Q: What does ωB97M-V/C-PCM//B3LYP-D4 give for the breaking of the Sn-O bond in a cluster model of SnO2, Sn(OH)2F-OSn(OH)3, by HF with H3O⁺ participation in the aqueous phase (3 additional explicit water molecules, 1 M preassociated etchant, incoming ligand binds to the metal first) (remark: this method missed its lab check; includes the metal's uptake of water; the metal may hold too few waters; forms with a further bridge, which can be much lower, were left out)?
A: The G(reactant complex) − G(separated reactants) at 25 °C is -108.2 kJ/mol, the free energy of intermediate 1 (bond not yet cleaved, new ligand other than water bound to the metal) at 25 °C with respect to the separated reactants is -177.3 kJ/mol, the relative Gibbs energy ΔG of INT2 (bond uncleaved, incoming non-water group bound to the metal, 25 °C, separated reactants as zero) is -102.1 kJ/mol, the G(TS3, Sn-O breaking) − ΣG(isolated reactants) at 25 °C is -99.2 kJ/mol and the free energy of the product complex with respect to the isolated reactants at 25 °C is -154.8 kJ/mol.

Task: estimate the r²SCAN result for the surface vacancy V_Cu on Al/Cu-terminated CuAl(001) (C2/m structure) (ideally cut from the bulk at the most stable terminating plane, unit-cell β of 125°) (remark: not checked against measurements).
Answer: effective formation energy with chemical potentials set by the stoichiometric bulk crystal at 300 °C 0.21 eV

Task: estimate the HSE06 on r2SCAN geometries result for an In atom (bonded to 6 O; 3.97 Å from the defect) at an O vacancy holding one H (charge +1; as H on metal; the missing O was bonded to 1 Ga and 2 Zn; nearest metals Ga at 1.9 Å, Zn at 2.0 Å, Zn at 2.3 Å, In at 3.0 Å and Ga at 3.4 Å) in amorphous In-Ga-Zn-O (In:Ga:Zn = 5:1:3) (remark: such values missed their lab check, which had only other elements; a learned potential made the glass).
Answer: ¹¹⁵In C_Q -148 MHz

Q: What does r2SCAN+rVV10 give for a short-circuited TiN(111)/Hf0.5Zr0.5O2(001)/TiN(111) capacitor with a polar Pca2_1 film and Ti-terminated electrodes (8 cation planes thick, ordered alloy, rock-salt TiN strained to fit the film, abrupt single-domain model, polarization counted from cubic fluorite, with 1/2 N added for each outermost cation at its top interface, polarized away from the top interface, at the interface that the polarization points away from) (remark: not checked against measurements; the film became distorted at an interface)?
A: The out-of-plane separation Δz between the film's outermost cations and the electrode's terminating plane is 2.78 Å, the corrugation of the electrode plane nearest the film is 0.15 Å, the areal Bader charge density of the nearer half of the electrode is 10.05 e/nm², the Bader atomic charge averaged over the film's outermost N atoms is -1.78 e, the Bader atomic charge averaged over the film's outermost O atoms is -1.38 e and the largest outward offset of the film's N from its terminal cation layer is 1.48 Å.

Q: What does HSE06 give for Vac_Si in 3C-SiC (minimum-energy configuration at every charge state) (remark: the spin is unsure; not checked against measurements)?
A: The lowest principal value of the force dipole tensor at defect charge q = 0 (positive when it dilates the crystal) is 3.8 eV, the P2 (q = 0), elastic dipole tensor eigenvalue with P1 ≤ P2 ≤ P3 (positive for expansion) is 6.1 eV and the maximum eigenvalue of the elastic dipole tensor Pij for q = 0 (positive = expansive) is 6.1 eV.

Task: estimate the transition-state theory on ωB97M(2)//PBE0-D3(BJ) result for the gas-phase reaction Zr(NEt2)4 + H2S → Zr(NEt2)3(SH) + HNEt2 (remark: not checked against measurements; the barrier from the reactants' complex may be much higher).
Answer: log10 of the pseudo-first-order rate coefficient (s⁻¹) at 200 °C under 100 Pa of the co-reactant 0.6, log10 of the pseudo-first-order rate coefficient (s⁻¹) at 300 °C under 100 Pa of the co-reactant 0.7 and log10 of the pseudo-first-order rate coefficient (s⁻¹) at 400 °C under 100 Pa of the co-reactant 0.8

Task: estimate the r2SCAN + spin-orbit coupling + Boltzmann transport with a constant mean free path result for orthorhombic LaRhZn (space group Pnma, orthorhombic) (relaxed using the r2SCAN functional, b the shortest axis and c the longest) (remark: the same calculation in r2SCAN missed its lab check; a component's sign depends on the scattering that is assumed; so anisotropic that a polycrystal's value can lie far from the mean).
Answer: weak-field ordinary Hall coefficient at 295 K with the magnetic field along the a axis -7.61 ×10⁻¹⁰ m³/C, ordinary RH at 295 K (H ∥ b, low-field limit, negative if electron-like) -1.79 ×10⁻¹⁰ m³/C, normal Hall coefficient at 295 K in a weak magnetic field parallel to c (negative for n-type conduction) -0.411 ×10⁻¹⁰ m³/C and ordinary ⟨RH⟩ (295 K, B → 0, orientation average) -3.27 ×10⁻¹⁰ m³/C

Q: What does r2SCAN ΔSCF on r2SCAN+rVV10 geometries give for an O atom (in C4H11OSi; bonded to C and Si; accepting 2 H bonds from O) of the adsorbed product of the step O-H* + SiMe3(OEt) → O-SiMe2(OEt)* + CH4 on hydroxylated α-cristobalite SiO2(101) (single silanols, 4.9 OH/nm²) (surface concentration Γ = 0.61 nm⁻²) (remark: not checked against measurements; the product may have lower forms)?
A: The core-level O 1s binding-energy shift (relative to O bonded to C and Si in gaseous SiMe3(OEt)) is 0.98 eV, the initial-state part of the O 1s shift (relative to O bonded to C and Si in gaseous SiMe3(OEt)) is 1.82 eV and the final-state (screening) part of the O 1s shift (relative to O bonded to C and Si in gaseous SiMe3(OEt)) is -0.84 eV.

Task: estimate the transition-state theory with Eckart tunneling on PW6B95-D3(BJ)//ωB97X-D3(BJ) result for the gas-phase silylation RhCp(CO)2 + SiH4 → Rh(SiH3)(CO)2 + CpH (remark: not checked against measurements; a lower saddle may exist).
Answer: decadic logarithm of the reaction rate constant in cm³ per molecule per second at 100 °C in the high-pressure limit -32.6, decadic logarithm of the reaction rate constant in cm³ per molecule per second at 200 °C in the high-pressure limit -28.5, decadic logarithm of the reaction rate constant in cm³ per molecule per second at 300 °C in the high-pressure limit -25.9 and decadic logarithm of the reaction rate constant in cm³ per molecule per second at 400 °C in the high-pressure limit -24.0

Q: What does PBE0-D3(BJ) on r2SCAN+rVV10 geometries give for the reaction Si-N + H2O → Si-OH + H-N of one molecule with one Si-N bond in silicon-rich hydrogenated amorphous silicon nitride (SiN:H) with 13% H (modelled as Si52N56H16) (at one 1.73 Å bond picked as typical, with the attacked Si bonded to 1 H, 2 N and 1 Si, and the leaving N to 3 Si at angles of 108° and 127° to the bond) (remark: the glass is a bond-switching model)?
A: The calculated E_LUMO − E_HOMO at Γ for the starting cell without the molecule is 3.99 eV and the calculated band gap Eg of the simulation cell (Γ point, pre-reactive complex) is 3.97 eV.

Q: What does harmonic transition-state theory on optB88-vdW//rev-vdW-DF2 give for the elementary step CC(CF3)O* + * → CF3CO* + C* on Ru(0001) (remark: the same calculation in rev-vdW-DF2 missed its lab check on barriers)?
A: The log10(k1/s⁻¹), forward step, T = 200 °C is 6.8, the log10(k1/s⁻¹), forward step, T = 300 °C is 7.9, the log10(k1/s⁻¹), forward step, T = 400 °C is 8.7 and the log10 kb (s⁻¹ per site, unit coverages) at 300 °C is 6.6.

Task: estimate the HSE06 result for Cu_Hf in monoclinic HfZrO4 (space group Pc, monoclinic) (spin-polarized, total moment 4 μB at charge state +1 and 3 μB at charge state 0) (remark: one charge is never the lowest (negative U); the same atoms are lower as another defect; the spin is unsure; the host also self-traps holes; from an extrapolated curve; such barriers missed their lab check, and real ones can be far lower).
Answer: classical thermal barrier for hole capture from the 1D configuration-coordinate model, starting charge state 0 0.05 eV and Marcus-theory energy barrier to hole capture, initial charge 0 0.05 eV

Q: What does r2SCAN+rVV10 give for EtNH2 adsorbed on bare NiAl(110) (molecular adsorption, coverage 1.08 nm⁻²) (remark: this method missed its lab check)?
A: The adsorbate binding energy Eb (more negative = stronger binding) is -1.22 eV.

Q: What does r²SCAN give for an In atom (bonded to 5 O; 3.89 Å from the defect) at an O vacancy holding two H (charge +2; as one H on metal and a hydroxyl; the missing O was bonded to 1 In, 1 Ga and 1 Zn; nearest metals Zn at 1.9 Å, In at 2.1 Å, Ga at 2.7 Å, Zn at 3.4 Å and Zn at 3.4 Å) in low-density a-InGaZnO4 (ρ = 5.53 g/cm³) (remark: not checked against measurements; a learned potential made the glass; without the cell's charged background, about 0.2 eV higher per unit of positive charge; with the core hole its sign may differ)?
A: The In 1s binding energy shift without final-state effects, relative to the In average in the defect-free film is 0.10 eV and the In 1s BE shift (initial state only, same atom, defective minus pristine) is 0.10 eV.

Task: estimate the r2SCAN + spin-orbit coupling result for orthorhombic Y2Ni2In (space group Cmmm, orthorhombic) (r²SCAN meta-GGA geometry, axes labelled b, a, c from longest to shortest).
Answer: a-axis ρ₀λ figure of merit in the constant-mean-free-path approximation 10.3 ×10⁻¹⁶ Ω m², product of bulk resistivity and electron mean free path for current along b, with constant mean free path 32.9 ×10⁻¹⁶ Ω m², c-axis ρ₀λ figure of merit in the constant-mean-free-path approximation 12.7 ×10⁻¹⁶ Ω m² and resistivity scaling figure of merit ρλ (constant-λ approximation, from orientation-averaged σ) 14.5 ×10⁻¹⁶ Ω m²

Q: What does PBE0-D3(BJ) give for the gas-phase reaction TeF2 + H2O → TeF(OH) + HF?
A: The magnitude of the imaginary vibrational frequency at the first-order saddle point is 453 cm-1, the r‡(O···H), breaking is 1.108 Å, the r‡(Te···F), breaking is 2.227 Å, the length of the incipient F-H bond at the first-order saddle point is 1.271 Å and the length of the incipient Te-O bond at the first-order saddle point is 2.099 Å.

Task: estimate the HSE06 result for Vac_O–Si_Hf in monoclinic HfO2 (space group P2_1/c, monoclinic) (charge +1, spin 1/2, on the O site with 3 Hf at a mean 2.08 Å, about C1 symmetry, nucleus: O with 1 Si at 1.72 Å and 3 Hf at 2.23 to 2.58 Å, 3.86 Å from the atom with the most spin) (remark: this charge is never the stable one).
Answer: Np↑ − Np↓ in the atom's PAW sphere 0.017 electrons

Task: estimate the RPBE + transition-state theory with r2SCAN vibrations result for nickel–aluminum divacancy in trigonal Ni2Al3 (space group P-3m1, trigonal) (remark: the same calculation in r2SCAN missed its lab check on diffusion in compounds; a lower path may exist).
Answer: log10 D_defect (cm²/s) at 300 °C, in-plane (⊥ c) -13.1

Task: estimate the HSE06 (relaxed in HSE06) result for oxygen vacancy in 2:1:1 amorphous In-Ga-Zn oxide (In:Ga:Zn cation ratio) (number of atoms: 171, sample index: 2, Fermi level: CBM, reference: ½O2) (remark: a learned potential made the glass; not checked against measurements; corrected for the glass's own relaxation).
Answer: combined formation (lowest) and long-range migration energy, E_f + Eb, in the +2 charge state 3.03 eV

Task: estimate the r2SCAN-D4/SMD//B3LYP-D4 with no outer waters result for the aqueous conversion of [Fe(OH)3(H2O)3] (distorted octahedral, sextet) to [Fe(OH)3(H2O)] (tetrahedral, sextet) (balanced with H2O(l)) (remark: not checked against measurements).
Answer: change in standard Gibbs free energy at 25 °C -15.5 kJ/mol

Q: What does ωB97M-V/SMD//B3LYP-D4 give for the aqueous cleavage of the Si-C bond of SiF3-CH3 (a cluster model of a low-k organosilicate) by NH2O⁻ (3 further explicit waters, etchant at 1 mol/L, associative path) (remark: this method missed its lab check)?
A: The electronic energy of the reactant complex relative to the isolated reactants is -18.5 kJ/mol, the electronic energy of the first transition structure (Si–O formation accompanied by H transfer) measured from the reactants at infinite separation is -16.6 kJ/mol, the electronic energy of the first intermediate (adduct) relative to the separated reactants is -121.6 kJ/mol, the electronic energy of the second transition state relative to the separated reactants (Si-O forms and H transfer) is -0.4 kJ/mol, the E_elec rel. to isolated reactants (2nd intermediate, adduct) is -97.4 kJ/mol and the electronic energy at the third saddle point (breaking Si···C bond, transfer of H) with the separated reactants taken as zero is -11.8 kJ/mol.

Q: What does rev-vdW-DF2 give for the reaction Mo(NH)(CO)2* → Mo(NH)(CO)* + CO* on Mo/N-terminated β-Mo2N(001)?
A: The d(Mo–C) at the transition state for the bond being cleaved is 2.58 Å, the absolute value of the transition-state imaginary frequency, frozen slab is 15 cm-1, the net Bader charge of the adsorbate at the transition state is -2.06 e and the ZPE(TS) − ZPE(reactant state) is -0.04 eV.

Q: What does PBEsol on rescaled r2SCAN geometries give for the V_C–H complex in cubic VC (space group Fm-3m, cubic) (H in 6-fold V coordination) (remark: not checked against measurements; run without spin, though r2SCAN would give the crystal moments)?
A: The vacancy trapping energy of interstitial hydrogen neglecting zero-point energy (positive when trapping is favorable) is 1.79 eV and the trapping energy of interstitial hydrogen at the vacancy (positive if trapping is favourable, including r2SCAN zero-point energy) is 1.94 eV.

Q: What does PBEsol on HSE06 geometries give for Si_i–In_Si in Si (charge 0, spin 1/2, about Cs symmetry, nucleus: Si with 6 Si at 2.46 to 2.80 Å and 1 In at 2.52 Å, part of the defect and with the most spin) (remark: probably depends on the cell's size)?
A: The site spin magnetisation (Voronoi-cell integration) is 0.100 electrons.